Simulation summary

* WNb in Cmmm, orthorhombic: WC density of states within about 0.2 eV of the Fermi energy 0.603 states/eV per atom, mean Fermi speed 7.744 10⁵ m/s
* Sm2YCdZn4 in R-3m, -2% uniaxial strain along [0001]: LDA density of states within about 0.2 eV of the Fermi energy 2.403 states/eV per atom, DOS spin polarization near EF 76.70 %, largest on-site spin moment 5.446 μ_B, strain-induced change in total energy 2.877 meV per atom, uniaxial tensile stress (negative in compression) -2.349 GPa
* Ru2MoZrN2 in P4mm, tetragonal: PBEsol density of states within about 0.2 eV of the Fermi energy 0.801 states/eV per atom
* SnRuSr2O6 in I4/m, tetragonal: PBEsol density of states within about 0.2 eV of the Fermi energy 0.489 states/eV per atom, DOS spin polarization near EF -99.73 %
* ordered CdSe0.5Te0.5 in Pmmn, orthorhombic: LDA density of states within about 0.2 eV of the Fermi energy 0.371 states/eV per atom
* ordered ZnS0.5Se0.5 in R-3m, rhombohedral: vdW-DF density of states within about 0.2 eV of the Fermi energy 0.160 states/eV per atom, mean Fermi speed 3.392 10⁵ m/s
* Sn2Au2CuAg in Immm, orthorhombic, -1% biaxial strain in the (010) plane: vdW-DF-cx (remark: doubtful: it relaxed to a cell whose proportions differ from the given one's by over 8%) density of states within about 0.2 eV of the Fermi energy 0.326 states/eV per atom, strain-induced change in total energy 1.585 meV per atom, mean in-plane normal stress in the tension-positive convention -1.250 GPa
* CuRhTi2 in P4/mmm, tetragonal: vdW-DF-C09 density of states within about 0.2 eV of the Fermi energy 1.150 states/eV per atom, mean Fermi speed 2.081 10⁵ m/s
* Pt3LaB in P6/mmm, hexagonal, -0.8% biaxial strain in the (0001) plane: r2SCAN+rVV10 density of states within about 0.2 eV of the Fermi energy 0.384 states/eV per atom
* Au7Zn in P2/m, -1.5% uniaxial strain along [010]: PBE density of states within about 0.2 eV of the Fermi energy 0.299 states/eV per atom
* Ni3TaGeSi3 in Pm, monoclinic: revTPSS density of states within about 0.2 eV of the Fermi energy 0.401 states/eV per atom
* SmCa in P4/mmm, on the lattice of SmLa: PBEsol density of states within about 0.2 eV of the Fermi energy 4.772 states/eV per atom, mean Fermi speed 0.885 10⁵ m/s, DOS spin polarization near EF 81.36 %, largest on-site spin moment 5.694 μ_B
* AuCoTaLa in Amm2, orthorhombic, on the lattice of LaHfCoAu: PBEsol density of states within about 0.2 eV of the Fermi energy 1.049 states/eV per atom, mean Fermi speed 2.699 10⁵ m/s
* ordered ZrTa0.5Nb0.5N2 in P-6m2, hexagonal, +1.5% biaxial strain in the (11-20) plane, other dimensions held: PBEsol density of states within about 0.2 eV of the Fermi energy 0.370 states/eV per atom, strain-induced change in total energy 10.90 meV per atom, mean in-plane normal stress in the tension-positive convention 10.24 GPa
* ordered Ta0.5Nb0.5C in P-6m2, hexagonal, +3% shear strain between [11-20] and [1-100]: r2SCAN density of states within about 0.2 eV of the Fermi energy 0.765 states/eV per atom, mean Fermi speed 3.541 10⁵ m/s
* MoTiSi2 in Pmc2_1, orthorhombic, +2.25% biaxial strain in the (100) plane: r2SCAN density of states within about 0.2 eV of the Fermi energy 0.749 states/eV per atom
* Pd2CaSi2 in I4/mmm, tetragonal: PBE density of states within about 0.2 eV of the Fermi energy 0.527 states/eV per atom, ħω_p (directional average) 5.169 eV, basal-plane Drude plasma energy ħω_p 5.054 eV, c-axis unscreened plasma energy 5.392 eV, product of resistivity and electron mean free path, averaged over directions 11.01 10⁻¹⁶ Ω m², ab-plane ρ × λ 10.69 10⁻¹⁶ Ω m²
* PtAg3 in Pm-3m, cubic, +2.25% biaxial strain in the (001) plane: PW91 (remark: doubtful) density of states within about 0.2 eV of the Fermi energy 0.268 states/eV per atom
* ordered Ti0.5Hf0.5Si in Pmm2, orthorhombic, on the lattice of TiTaSi2: TPSS density of states within about 0.2 eV of the Fermi energy 0.544 states/eV per atom, mean Fermi speed 4.193 10⁵ m/s
* CdAl in Pm-3m: rSCAN density of states within about 0.2 eV of the Fermi energy 0.404 states/eV per atom
* HfN (hafnium(III) nitride) in P6_3/mmc, hexagonal, started as NiAs type: PBE density of states within about 0.2 eV of the Fermi energy 0.372 states/eV per atom, mean Fermi speed 4.978 10⁵ m/s, energy difference ΔE with respect to the P63/mmc phase 326.5 meV per atom
* SnCu2Au in F-43m, cubic: r2SCAN+rVV10 density of states within about 0.2 eV of the Fermi energy 0.230 states/eV per atom, mean Fermi speed 11.48 10⁵ m/s
* NiCoGeSi in Pmm2, orthorhombic, -2.4% biaxial strain in the (010) plane: WC density of states within about 0.2 eV of the Fermi energy 0.496 states/eV per atom, mean Fermi speed 3.241 10⁵ m/s
* CrVP8 in C2, monoclinic: TPSS density of states within about 0.2 eV of the Fermi energy 0.306 states/eV per atom